DFT results

Task: estimate the r²SCAN+SOC result for cubic barium titanium oxide.
Answer: calculated Eg 2.17 eV
In experiments on it, the band gap is 3.41 eV (thermal gap from high-temperature equilibrium conductivity (above 600 C), conductivity minimum vs PO2).

Q: What does HSE give for MgScGa6 (P4/mmm)?
A: The calculated Eg is 0.00 eV.

Q: What does HSE give for Sc2BiSe (Pmmn) (remark: without LO-TO splitting)?
A: The highest Γ-point phonon frequency is 245 cm-1.

Task: estimate the PET-OMat-S (machine-learned potential) result for Zr8Ir5RhPd2 (Cm).
Answer: K0 163 GPa

Q: What does r²SCAN give for Y3ScPt4Ag4 (Cm) (+1.2% uniaxial deformation along [100])?
A: The DOS within ~0.4 eV of EF is 0.452 states/eV per atom, the E_strain is 0.771 meV per atom and the uniaxial stress σ (positive in tension) is 0.986 GPa.

Q: What does GGA-PBEsol give for In2AlGaSe4 (P1) (biaxially strained by +0.8% in the (010) plane)?
A: The maximum first-shell bond length around aluminum is 2.439 Å and the εzz (z normal to the (010) plane) is -0.577 %.

Q: What does PET-OMat-S (machine-learned potential) give for Ti3Nb2C4 (C2/m) (-2.4% biaxial strain in the (010) plane)?
A: The mean atomic volume is 11.4 Å³ per atom.

Task: estimate the GGA-PBEsol result for tantalum(V) oxide (Ta2O5) (C2/m) (under 12 GPa).
Answer: strong optical absorption onset E_onset at 10 μm⁻¹ 3.291 eV, real refractive index (589 nm) 2.572, extinction coefficient at 589 nm 0.010 and real refractive index (193 nm) 2.004
In the lab, Ta2O5 (phase not stated) at ambient pressure shows a refractive index of 2.27 (at 488 nm).

Task: estimate the HISS result for Na2SiMoN4 (I-4) (+4.5% biaxial strain in (001), no Poisson relaxation).
Answer: calculated Eg 3.87 eV

Q: What does GGA-PBEsol give for CaYIr2Ga (Imm2)?
A: The E_form is -0.68 eV/atom.

Task: estimate the HSE result for TaCu2Al5 (I4/mmm).
Answer: wavenumber of the lowest-lying optical phonon at the Brillouin zone centre (negative if imaginary) 106.0 cm-1

Q: What does PET-OMAD-S (machine-learned potential) give for Ta2Nb2CN (P3m1)?
A: The E_form is -0.78 eV/atom.

Q: What does r²SCAN give for Ti3Sn (Pmmn) (+1% uniaxial deformation along [001])?
A: The a-axis length is 4.745 Å, the b is 5.696 Å, the c-axis length is 5.318 Å, the mass density is 6.061 g/cc, the mean nearest-neighbour (NN) spacing is 2.835 Å and the minimum first-shell distance around Sn is 2.849 Å.
In the lab, unstrained Ti3Sn (P63/mmc) shows a density of 6 g/cm³.

Q: What does DFT-LDA give for InLiO2 (P63/mmc) (remark: doubtful)?
A: The directionally averaged hole effective mass (harmonic mean) is 1.710 m₀.

Q: What does DFT-LDA give for Sr2PdH4 (I4/mmm)?
A: The mean atomic volume is 13.7 Å³ per atom.

Task: estimate the HSE result for Ti3Mo2Cu (P4/mmm).
Answer: E_form -0.05 eV/atom

Q: What does SevenNet-0 (machine-learned potential) give for LaMnPdSb2 (P4/nmm) (remark: without LO-TO splitting)?
A: The highest Γ-point phonon frequency is 218 cm-1.

Task: estimate the HSE result for NaInGeS4 (I-4).
Answer: mass density 2.975 g/cc, mean nearest-neighbour (NN) spacing 2.329 Å, a-axis length 6.357 Å, c-axis length 9.356 Å and ⟨d⟩ from the Na site to its 4 NNs 2.760 Å

Task: estimate the MACE-MPA-0 (machine-learned potential) result for Ba3Ni2O6 (I4/mmm).
Answer: K0 86 GPa

Task: estimate the GAM result for Cu6InSn (P-6m2).
Answer: DOS within ~0.2 eV of EF 0.319 states/eV per atom

Q: What does r²SCAN give for W2RuAg (P4/mmm)?
A: The K0 is 275 GPa.

Task: estimate the HSE result for CsKMoOF5 (Imm2) (+1% biaxial strain in the (010) plane).
Answer: a-axis length 6.439 Å, b 6.282 Å, c-axis length 9.352 Å, mass density 3.327 g/cc, mean nearest-neighbour (NN) spacing 2.131 Å and minimum first-shell distance around Cs 3.141 Å

Task: estimate the HSE result for ZrFeOs2B2 (Cmmm) (120° spiral magnetic order).
Answer: net spin moment 0.00 μB per atom

Task: estimate the GGA-PBEsol result for Cs2LaInI6 (P4/mmm).
Answer: E_form -1.43 eV/atom

Task: estimate the MEAM (force field) result for Ni2Fe3Co2 (Imm2) (remark: without LO-TO splitting).
Answer: highest Γ-point phonon frequency 287 cm-1

Task: estimate the HSE06+D3(BJ) result for C6H8O4 (P1) (under 4 GPa).
Answer: calculated smallest direct gap 4.864 eV

Task: estimate the WC result for Mg2PdAl (P4/mmm).
Answer: DOS within ~0.2 eV of EF 0.348 states/eV per atom and mean Fermi velocity ⟨vF⟩ 9.094 10⁵ m/s

Task: estimate the SOGGA result for CrPtF6 (P-1) (antiferromagnetic order between adjacent (001) planes) (remark: doubtful: it includes the strain energy of another functional's geometry).
Answer: energy relative to the FM-initialized state 165.7 meV per Cr atom

Q: What does MN12-SX give for C7H5Br2NO2 (P-1) (+3% uniaxial strain along [001], other dimensions held)?
A: The calculated Eg is 3.73 eV.

Task: estimate the PET-OMat-S (machine-learned potential) result for Co6BSn2 (P-62m) (remark: without LO-TO splitting).
Answer: highest Γ-point phonon frequency 567 cm-1

Q: What does N12 give for MnHg3Se4 (P-43m) (biaxially strained by +1% in the (111) plane)?
A: The net spin moment is 0.62 μB per atom.

Task: estimate the r²SCAN result for HfMnAu6 (C2/m) (+3.6% uniaxial deformation along [010]).
Answer: DOS within ~0.2 eV of EF 0.360 states/eV per atom, spin polarization around the Fermi energy -8.34 %, largest atomic spin magnetic moment 4.434 μ_B, E_strain 4.237 meV per atom and uniaxial stress σ (positive in tension) 2.364 GPa